Simulation summary

H-terminated Si(100)-(2×1) (one H per dimer atom), band of the Si-H stretch of SiH bonded to three Si (one mode per cell) at the reacting site after the step Si-H* + HfI4 → Si-HfI3* + HI, in-plane cell area of 1.2 nm² by r²SCAN+rVV10 (remark: the product may have lower forms) → avg. bond length (stretching bonds) 1.489 Å, Cartesian interatomic force constant along the bond 16.2 eV/Å²
α-cristobalite SiO2(101) with a single-silanol density of 4.9 nm⁻², band of the O-H stretch of weakly hydrogen-bonded OH bonded to Si (3 modes per cell) at the reacting site before the step O-H* + Si(nPr)(OMe)3 → O-Si(nPr)(OMe)2* + MeOH, in-plane cell area of 1.6 nm² by r²SCAN+rVV10 → avg. bond length (stretching bonds) 0.968 Å, Cartesian interatomic force constant along the bond 47.1 eV/Å², hydrogen-bonded H···O separation 2.30 Å